First-principles data

When the RbNa$_2$NiO$_2$ (100) surface (space group I4/mmm, no. 139) (RbNa$_2$NiO$_2$ termination above RbNa$_2$NiO$_2$, from the bulk band edges) is calculated with DFT (r2SCAN), the IP is 2.32 eV.

When a (001)-oriented surface of calcium diazenide (CaN$_2$) (space group I4/mmm, no. 139) (N termination above Ca) is calculated with DFT (r2SCAN), the E$_{vac}$ − E$_F$ is 3.29 eV.